Simulation summary

Compound & Space group & Method & Width of the hyperbolic frequency range [eV] & Mean imaginary part of the interband dielectric function from 800 to 2500 nm \\
\hline
La2Cu2Au & C2/m & DFT (r2SCAN) & 0.00 & 47 \\
LaMg2Zn4 & I4/mmm & DFT (r2SCAN) & 0.00 & 52 \\
hexagonal Ba$_4$RhCu$_2$Zn & P-6m2 & r2SCAN+rVV10 & 0.00 & 29 \\
monoclinic YAg$_4$Zn & C2/m & DFT (r2SCAN) & 0.00 & 41 \\
hexagonal Mg$_3$IrPd$_2$Sn$_3$ & P-62m & DFT (r2SCAN) & 0.00 & 44 \\
tetragonal Sc$_4$NiAl$_3$ & P4/mmm & DFT (r2SCAN) & 0.00 & 27 \\
tetragonal Sc$_2$RuCu & P4/mmm & DFT (r2SCAN) & 0.00 & 21 \\
PrPdZn & P-62m & DFT (r2SCAN) & 0.00 & 42 \\
rhombohedral Mg$_4$PdAg$_2$Au & R-3m & DFT (r2SCAN) & 0.00 & 24 \\
rhombohedral Hf$_2$AsS$_2$ & R-3m & r2SCAN+rVV10 & 0.56 & 7.8 \\
UAu2Sn & I4/mmm & DFT (r2SCAN) & 0.00 & 48 \\
rhombohedral Zr$_2$V$_3$Co & R-3m & DFT (r2SCAN) & 0.00 & 61 \\